Computed values

optB86b-vdW on r2SCAN geometries gives Hf solute in ruthenium monosilicide (RuSi) (Pm-3m) (rich limits set by the pure elements or spontaneous vacancies, ignoring other compounds) (remark: the same calculation in r2SCAN missed its lab check) an equilibrium Ea for Si-vacancy-assisted diffusion from the ground-state site, Ru-rich of 3.49 eV and an activation energy for Si-vacancy-mediated diffusion at equilibrium under Si-rich conditions, referenced to the most stable site of 4.09 eV.